First-principles data

Compound & Symmetry & Functional & B$_{0}$ [GPa] \\
\hline
Hg4Se3Te & Cm & MACE-MPA-0 (machine-learned potential) & 38 \\
Li$_{2}$ScSb & P4/mmm & PET-OMAD-S (machine-learned potential) & 43 \\
BiYb$_{2}$Te & R$\bar{3}$m & SevenNet-l3i5 (machine-learned potential) & 32 \\
Hg$_{2}$SiS$_{4}$ & I$\bar{4}$2m & hybrid DFT (HSE06) & 37 \\
BaPdSiGe2 & I4mm & hybrid DFT (HSE06) & 80 \\
Ir$_{2}$Na & Fd$\bar{3}$m & DFT (PBEsol) & 173 \\
CdGaSbTe & R3m & SevenNet-0 (machine-learned potential) & 32 \\
CuBaTe$_{2}$ & I$\bar{4}$m2 & SevenNet-l3i5 (machine-learned potential) & 46 \\
LiBS$_{2}$ & I$\bar{4}$2d & DFT (PBEsol) & 73 \\
Te$_{4}$AsP$_{3}$I$_{4}$ & P3m1 & PET-OMat-S+D3(BJ) (machine-learned potential) & 27 \\
ZnIn3BiTe4 & P1 & PET-OMat-S+D3(BJ) (machine-learned potential) & 26 \\
AlScYN$_{3}$ & P3m1 & DFT (PBEsol) & 203 \\